First-principles data

hybrid DFT (HSE06) predicts that Co2AlGe2 [P-3m1] has a N(E) within ~0.2 eV of EF of 0.262 states/eV per atom, a GH of 73.06 GPa, a VRH Young's modulus of 189.6 GPa, an elastic stiffness c11 of 232.5 GPa, an elastic stiffness c12 of 73.04 GPa and an elastic stiffness c13 of 114.3 GPa.
r2SCAN+SOC gives HfZrMoN2 [R3m, No. 160] a N(E) within ~0.2 eV of EF of 0.430 states/eV per atom.
DFT (r2SCAN) gives Ta2Pd [P4/nmm, No. 129] (shear strain of +0.75% between the [001] and [100] directions) a softest optical mode frequency at q = 0 (negative if unstable) of 80.25 cm⁻¹.
DFT (r2SCAN) predicts that CaCuGa2Ge [I4mm, No. 107] has a density of 5.723 g cm⁻³, a nearest-neighbor distance averaged over all atoms of 2.557 Å, an a-axis length of 4.108 Å, a cell length c of 10.86 Å and a mean bond length between the Cu site and its 5 nearest neighbours of 2.442 Å.
DD-r2SCANH gives CsLiCdTe2 [I-4m2, No. 119] a theoretical energy gap of 3.03 eV.
DFT-PBEsol predicts that Ba4Pt [Pm-3m, No. 221] has an isotropically averaged Drude plasma energy of 2.723 eV, a direction-averaged ρλ of 28.14 10⁻¹⁶ Ω m², a Voigt-Reuss-Hill Poisson ratio ν_VRH of 0.262, a longitudinal acoustic velocity (polycrystalline average) of 2.603 km/s, a polycrystalline transverse sound velocity of 1.479 km/s and a Debye temperature ΘD from the average sound velocity of 134.3 K.
hybrid DFT (HSE06) gives GeMg4SeTe4 [I4/mmm, No. 139] (under 4 GPa) a theoretical energy gap of 1.09 eV.
DFT-PBEsol gives SrCaMgAsP [Cmc21] a ΔHf of -1.09 eV/atom.
DFT-PBEsol gives Ba2MgH6 [Fm-3m, No. 225] a volume of 14.0 Å³/atom.
DFT (r2SCAN) predicts that ordered InP0.625Sb0.375 [Pm, No. 6] (remark: without LO-TO splitting) has a maximum zone-center phonon frequency (no LO-TO splitting) of 322 cm⁻¹.
PET-MAD-S 1.6 (machine-learned potential) predicts that ScGe [Cmcm, No. 63] ((001) biaxial strain, ε = -0.8%) has a softest optical mode frequency at q = 0 (negative if unstable) of 105.0 cm⁻¹.
WC predicts that ZrCuSn [P-6m2, No. 187] has a N(E) within ~0.4 eV of EF of 0.449 states/eV per atom.